DFT results

Hf2ZrCoCu2Al3 in Amm2, #38, (110) slab, 7.5 Å film by SOGGA -> electron work function 3.91 eV
Sc2Ru3Co in R-3m, Au substituting for Co, 1 in 4 by PET-OMat-S (machine-learned potential) -> substitutional energy 0.13 eV
In4GaPAs4 in Cm, #8, (010) slab, 6.3 Å film by DFT-r2SCAN -> valence band maximum below the vacuum level 5.21 eV
lanthanum iron silicide (LaFeSi) in P4/nmm, #129 by PBEsol+DMFT -> calculated E_g 0.00 eV